DFT results

With RPBE//rev-vdW-DF2, we obtain for the reaction Ru(EtCp)(dmpd)* → Ru(cyclo[C(CHCH3)CHCHCHCH])(dmpd)* + H* on Ru(0001) precovered with 5.0 H per nm² (1.59 nm² cell, dmpd: 2,4-dimethylpentadienyl) (remark: the search may have missed a lower arrangement of the layer; the reactant is unbound in this method, so this means little) an E_TS − E_IS, with the adsorbed reactant as initial state of 0.69 eV.
With transition-state theory on optB88-vdW//r²SCAN+rVV10, we obtain for the reaction N-H* + HfCpCl3 → N-Hf(C5H5)Cl2* + HCl (HfCpCl3 = trichloro(cyclopentadienyl)hafnium) on amorphous Si3N4 with 4.3×10¹⁴ cm⁻² NH2 and 4.3×10¹⁴ cm⁻² NH (supercell area 1.16 nm², p_gas = 10 Pa) (remark: r2SCAN+rVV10 missed its lab check on sticking probabilities; its edge-sharing tetrahedra may be unusually reactive; one patch of a glass that a learned potential made; the adsorbed by-product has given its proton to another atom; the slab has a lower form) a log10(r_net / s⁻¹) per site at 150 °C, competing reactions neglected of 3.2, a log10(r_net / s⁻¹) per site at 250 °C, competing reactions neglected of 2.6, a log10(r_net / s⁻¹) per site at 350 °C, competing reactions neglected of 1.6 and a log10(r_net / s⁻¹) per site at 450 °C, competing reactions neglected of 0.9.
Calculations on a short-circuited Ni(111)/wurtzite AlN(0001)/Ni(111) capacitor (8 cation layers thick, fcc Ni strained to match the film, abrupt interfaces, single domain, layers numbered along the polarization direction) with r²SCAN+rVV10 (remark: not checked against measurements) yield a g(E_F) for cation layer 7 of 0.0046 per eV per cation and a g(E_F) for cation layer 8 of 0.013 per eV per cation.
With HSE06, we obtain for a vacancy of Ga in β-Ga2O3 (C2/m) (charge -2, spin 1/2, on the Ga site with 4 O at a mean 1.84 Å, about Cs symmetry, nucleus: Ga with 6 O at 1.87 to 2.21 Å, part of the defect, 6.55 Å from the atom with the most spin) (remark: the state is in doubt; the isotropic part lacks core polarization) a smallest-magnitude principal value of the ⁶⁹Ga hyperfine tensor of -0.43 MHz, a ⁶⁹Ga principal hyperfine coupling constant (second largest in magnitude) of -0.63 MHz and a principal value of A(⁶⁹Ga) with the greatest magnitude of -0.68 MHz.
With r²SCAN-D4//ωB97X-D3(BJ), we obtain for the gas-phase dissociative ionization e⁻ + VO(OH)2 → V(OH)2 + O⁺ + 2 e⁻ (remark: not checked against measurements) a thermodynamic threshold energy at 0 K of 20.16 eV.
Calculations on the reaction Ge2H6(g) → GeH3* + GeH3* (dissociative adsorption; GeH3 goes to the Si atom and GeH3 to the Ge atom) at the two atoms of one dimer (bare Si and bare Ge) on (001)-(2×1) surface of Si0.5Ge0.5 strained to silicon (−2.0%), hydrogen-terminated away from the reaction site (periodic surface cell, 2.36 nm²) with HSE06-D3(BJ)//r²SCAN+rVV10 (remark: r2SCAN+rVV10 missed its lab check on barriers; a lower path may exist; one random arrangement of the alloy; other bonds change too; the product isn't quite the equation's) yield an E_a,rev of 1.24 eV.
With LAK, we obtain for interstitial O in a stack of amorphous Al2O3 between TiN(001) electrodes with 5.2 more O per nm² (3.2 Å inside the electrode from interface 1, 8.6×10¹³ per cm²) (remark: one site in one model; not checked against measurements) a defect formation energy at the electrode Fermi level, referenced to O2 molecules of 1.71 eV.
Calculations on gaseous [Ag(OEt)]2 with ωB97M-V//PBE0-D3(BJ) yield a ground-state multiplicity of 1.
Calculations on the reaction Si-OH + H2 → Si-H + H2O of one molecule with one Si-OH bond in SiO2 glass with six Si atoms per OH group (represented by Si36O75H6) (at one 1.62 Å bond picked for a low transition state, with the attacked Si bonded to 4 O, and the leaving O to 1 H and 1 Si at an angle of 118° to the bond, in the product) with r²SCAN+rVV10 (remark: the glass is a bond-switching model) yield a net atomic charge on the attacked Si (Bader) of 3.12 e and an AIM charge on the attacking hydrogen atom from the reactant molecule of -0.66 e.
Calculations on gaseous SiH2(OMe)2 (name: dimethoxysilane) with binary-encounter-Bethe (BEB) theory on Hartree-Fock orbitals with an ωB97M-V threshold (remark: not checked against measurements) yield a total electron-impact ionization cross section at the peak of 11.7 Å² and an electron kinetic energy at the ionisation cross-section peak (E_peak) of 82 eV.
With ωB97M-V/C-PCM//B3LYP-D4, we obtain for the hydrolytic splitting of the silicon–oxygen bond of Si(CH3)3-OSi(CH3)3 with water as solvent (3 additional explicit water molecules, pure water, direct pathway without an adduct) (remark: this method missed its lab check; the change with temperature is unreliable) a lg(k/s⁻¹) per bond from Eyring theory in pure H2O at 80 °C of -14.7 and a lg(k/s⁻¹) per bond from Eyring theory in pure H2O at 160 °C of -11.5.
Calculations on the Σ3 (110) twist grain boundary in CsCl-type RuAl with r2SCAN yield a minimum Al-Al internuclear distance of 2.74 Å, a smallest distance between an aluminum atom and any ruthenium atom of 2.51 Å and a minimum Ru-Ru internuclear distance of 2.55 Å.
With binary-encounter-Bethe (BEB) theory on Hartree-Fock orbitals with an ωB97M-V threshold, we obtain for gaseous dmamp (name: 1-dimethylamino-2-methyl-2-propoxyl radical) (remark: not checked against measurements) an ionization rate constant K_iz for Maxwellian electrons at T_e = 2 eV of 3.8e-16 m³/s, an ionization rate constant K_iz for Maxwellian electrons at T_e = 3 eV of 2.9e-15 m³/s, an ionization rate constant K_iz for Maxwellian electrons at T_e = 5 eV of 2e-14 m³/s and an ionization rate constant K_iz for Maxwellian electrons at T_e = 10 eV of 1.1e-13 m³/s.
Calculations on an O atom (bonded to 1 In and 2 Zn; 2.90 Å from the defect) at an O vacancy holding one H (charge +1; as H on metal; the missing O was bonded to 1 In, 1 Ga and 1 Zn; nearest metals Ga at 1.8 Å, Zn at 2.0 Å, In at 2.5 Å, Zn at 3.3 Å and In at 3.8 Å) in a-InGaZnO (In:Ga:Zn = 5:1:6) with HSE06 on r²SCAN geometries (remark: such values missed their lab check; a learned potential made the glass) yield a ¹⁷O quadrupolar coupling constant C_Q of 3.46 MHz.
Calculations on WF6 adsorbed on aminated monoclinic HfO2(001), with 3.8 bridging NH2 and 3.8 bridging OH per nm² (coverage 0.95 per nm², reacted: split into WNH2F5 (with NH2 from the surface, on Hf and O) and F (on Hf), 1 W-F bond opened) with HSE06-D3//r²SCAN+rVV10 (remark: not checked against measurements; the surface is metastable, as it has a lower form; other products may be lower) yield an adsorption energy of the reacted state relative to the gas-phase molecule (negative if exothermic) of -1.95 eV.
With r²SCAN+rVV10, we obtain for the etch step (*O)SiF3 + H2O(g) → *OH + SiF3(OH)(g) (H2O breaking the last Si-O back bond; once the site has reacted with 2 HF) on α-cristobalite SiO2(101) with 4.9 single silanols per nm² (1.63 nm² cell) a silicon-oxygen distance in the transition-state geometry, for the bond that forms of 1.73 Å, an oxygen-hydrogen distance in the transition-state geometry, for the bond that forms of 1.24 Å, a r(O-H) at the TS, bond broken of 1.20 Å, a r(Si-O) at the TS, bond broken of 1.91 Å and a lower bound on ν‡, the imaginary frequency at the saddle point of 1091 1/cm.
Calculations on an interstitial Co in p-OSG (SiCOH), CH3/Si = 2/3 (net charge -1, Fermi energy at midgap, cell average over ground-state sites) with DD-PBE0 on r²SCAN geometries (remark: not checked against measurements; the glass is a bond-switching model) yield an E_sol (ref. free Co atom) of 3.04 eV.
With transition-state theory on optB88-vdW//r²SCAN+rVV10, we obtain for the reaction MoOF4 → MoOF3* + F* at a full inhibitor layer of acetylacetone (enol) (bound by Hacac + OH* → C5H7O2* + H2O; 3.6 per nm²), less one molecule per cell, on amorphous Al2O3 surface bearing 7.2 OH groups per nm² (supercell area 1.11 nm², p_gas = 10 Pa) (remark: not checked against measurements; from a constrained structure, not a true saddle; one patch of a glass that a learned potential made; the slab has a lower form; the true top may be higher; with estimated vibrations) a log10 of the first-order rate constant for reaction of the adsorbed species, in s⁻¹, at 400 °C of 11.0.
Calculations on the gas-phase reaction Rh(Me-amd)(CO)2 + NH3 → Rh(NH2)(CO)2 + HMe-amd (Me-amd: N,N'-dimethylacetamidinato) with ωB97M-V//PBE0-D3(BJ) (remark: not checked against measurements; the saddle lies below the separated products; the reactants first form a complex; the barrier from the reactants' complex may be much higher) yield a Δ‡H (one step, 298 K, from separated reactants) of -9.2 kJ mol⁻¹, a ΔG‡ (298 K, 1 bar), one step, relative to separated reactants of 42 kJ mol⁻¹, a ΔG‡ (500 K, 1 bar), one step, relative to separated reactants of 75 kJ mol⁻¹ and a ΔG‡ (700 K, 1 bar), one step, relative to separated reactants of 108 kJ mol⁻¹.
With r2SCAN, we obtain for an O vacancy with added H and F near the interface of amorphous Al2O3 on amorphous InGaZnO4 (0.6 Å into the amorphous Al2O3 from interface 1) (remark: one site in one model; this method missed its lab check) a r(O-H) at charge +2 of 0.972 Å, an ω_e of the O-H stretch, charge state +2 of 3513 1/cm, a fundamental O-H stretch frequency (anharmonic), charge state +2 of 3268 1/cm, a harmonic O-D stretch wavenumber at charge state +2 of 2557 1/cm and an anharmonic O-D stretching frequency, charge state +2 of 2427 1/cm.
With HSE06, we obtain for interstitial H in amorphous In-Ga-Zn oxide (In:Ga:Zn = 1:3:2) (168-atom sample no. 2, Fermi level at the conduction band minimum, against ½H2) (remark: a learned potential made the glass; the activation energy is too high, to judge by measurements) a ΔE_f(min) + ΔE_m(long-range) for charge state +1 of 0.69 eV.
With rev-vdW-DF2, we obtain for gaseous Ti2(C4H11N)4(NtBu)2Cl4 (C4H11N has SMILES CC(C)(C)N) (from the crystal with space group P21/c, 2 formula units per primitive cell) an electric dipole moment of 0.13 D, an average Ti-Cl bond distance of 2.575 Å and an average Ti-N bond distance of 2.082 Å.
Calculations on inward F diffusion at stepped Mo(321) (F areal density 1.8 nm⁻², from the energetically preferred site in the top 2.15 Å to that 2.15–4.3 Å below the surface) with RPBE + harmonic transition-state theory on rescaled rev-vdW-DF2 geometries and vibrations (remark: not checked against measurements; a host atom moved far off its site) yield a rate constant at 200 °C expressed as log₁₀(k/s⁻¹) of 4.6, a rate constant at 300 °C expressed as log₁₀(k/s⁻¹) of 6.0 and a rate constant at 400 °C expressed as log₁₀(k/s⁻¹) of 6.9.
With B3LYP-D4/C-PCM with no outer waters, we obtain for [Ti(C6H5O3)(OH)3(H2O)] (solvent: water) (distorted octahedral, singlet, ligand bound by 1 carbonyl O and 1 phenolic O; ligand, in any protonation state: maltolate) a highest vibrational wavenumber in the harmonic approximation of 3833 1/cm.
With rev-vdW-DF2 with HSE06 band edges, we obtain for the point defect Bi_{Zr} in tetragonal zirconium dioxide (μ_i = μ_i(pure element) for every species) (remark: not checked against measurements) a midgap formation energy of 7.45 eV and an equilibrium charge state for a mid-gap Fermi level of -1 e.
Calculations on the point defect Cu_{Ge} in diamond-cubic germanium (Fd-3m) with r²SCAN with HSE06 band edges (remark: an unsure finite-size correction; spin-orbit coupling matters here, and is left out; less sure for a partly filled d or f shell; this method missed its lab check) yield a (−2/−1) thermodynamic transition level above the valence band edge of 0.27 eV and a (−2/−1) thermodynamic transition level below the conduction band edge of 0.49 eV. In experiments on Ge (Fd-3m), the defect level above the valence band is 0.32 eV (for Cu, second (middle) acceptor level, substitutional) and the defect level below the conduction band is 0.26 eV (for Cu, substitutional acceptor, 2-/3-, Hall vs temperature).
With r2SCAN, we obtain for an O atom (bonded to 1 In, 1 Ga and 1 Zn at 1.79 to 2.03 Å) in amorphous In-Ga-Zn oxide (In:Ga:Zn = 4:2:3) (defect-free, quenched sample 4) (remark: such values missed their lab check; a learned potential made the glass) a ¹⁷O quadrupolar coupling constant C_Q of 3.56 MHz and an asymmetry η_Q of the quadrupole coupling tensor of 0.19.
With ωB97X-D3(BJ), we obtain for gaseous WOF4(AsH3)⁺ (doublet, cation of: (arsine)tetrafluorooxotungsten) a Hirshfeld N_α − N_β for the O atom of 0.00, a minimum stockholder (Hirshfeld) spin population at an individual F atom of 0.00, a highest F Hirshfeld spin population of 0.04 and a Hirshfeld spin population on the arsine ligand of 0.92.
Calculations on an O atom (neighbours Ga at 1.81 Å (which has 4 O), Ga at 1.86 Å (4 O), In at 2.08 Å (5 O)) in low-density a-InGaZnO4 (ρ = 4.75 g/cm³) (defect-free, melt-quenched sample 4, broadened by 1 eV, energy scale aligned to the experimental peak of ZnO) with LAK with a full core hole on r²SCAN geometries (remark: not checked against measurements; a learned potential made the glass) yield an oxygen K-edge photoabsorption cross section at peak 1 of 3 of 1.19 Mb, an O K-edge XANES peak height (absolute cross section, 2nd of 3 peaks) of 0.82 Mb and a peak absorption cross section σ_peak at the oxygen K edge (3rd peak out of 3) of 0.37 Mb.
With LC-ωPBE-D3(BJ)/SMD//B3LYP-D4, we obtain for the aqueous cleavage of the Si-O bond of SiF3-OSO2OH (a cluster model of SiO2 in sulfuric acid) by H3PO4 (microsolvated by 3 extra waters, 1 mol/L etchant, associative route, not the most favorable path found) (remark: this method missed its lab check) an activation free energy at 25 °C (largest rise from the reactants or any earlier minimum) of 40.6 kJ mol⁻¹.
With r²SCAN + T-matrix and Boltzmann transport, we obtain for the point defect As_{Al} in zinc-blende aluminum phosphide (F-43m) (q = +2, without phonon-carrier scattering) (remark: this method missed its lab check on dopants that give free carriers; the defect's scattering is probably a little low) a κ_ph (T = 300 K, n_def = 1 × 10¹⁷ cm⁻³) of 106 W/(m K), a κ_ph (T = 300 K, n_def = 1 × 10¹⁸ cm⁻³) of 105 W/(m K), a phononic thermal conductivity at 300 K with 1 × 10¹⁹ defects per cubic centimetre of 95.6 W/(m K), a lattice heat conductivity for 1 × 10²⁰ defects per cubic centimetre at 300 K of 58.6 W/(m K) and a κ_ph (T = 300 K, n_def = 1 × 10²¹ cm⁻³) of 21.7 W/(m K).
With DD-PBE0 on HSE06 geometries, we obtain for Si on Zn's site next to a vacancy of Zn in wurtzite ZnO (P63mc) (charge +1, spin 1/2, about C1 symmetry, nucleus: Zn with 4 O at 1.94 to 2.00 Å, 2.0 Å from the atom with the most spin, the higher in isotropic coupling's size of 2 such) a C_Q(⁶⁷Zn) of 16.7 MHz and an atomic spin population (Voronoi partitioning) of 0.006 electrons.